Compound & Symmetry & Case & Functional & Ionisation potential from a semi-local functional [eV] & Electron affinity Eea calculated with a semilocal XC functional [eV] & experimental value \\
\hline
rh-In₂O₃(011̄2) surface & - & - & r²SCAN+rVV10 & 6.58 & 4.76 & In2O3 (Ia-3): ionisation energy = 8.15 eV, electron affinity = 4.45 eV \\
Ga2Si2O7 & C2/c & (11-1) surface & DFT (r2SCAN) & 8.41 & 3.69 & - \\
tetragonal BeCu₂SiS₄(100) surface & No. 82 & - & r²SCAN+rVV10 & 6.31 & 4.20 & - \\
beta-GaO₂H(100) surface & - & - & r²SCAN+rVV10 & 7.44 & 3.17 & - \\